Computed values

Calculations on ScDyS₃ (space group Pnma) with r2SCANh (remark: 4f moments left out) yield a net magnetization of 0.00 Bohr magnetons per atom.

Calculations on lithium gallate (space group I-42d) with r2SCAN yield a net magnetization of 0.00 Bohr magnetons per atom.

With r2SCAN, we obtain for stannite Ag2CdGeSe4 (space group I-42m) a net magnetization of 0.00 Bohr magnetons per atom.

With r2SCANh, we obtain for zinc tantalate (space group Imm2) a net magnetization of 0.00 Bohr magnetons per atom.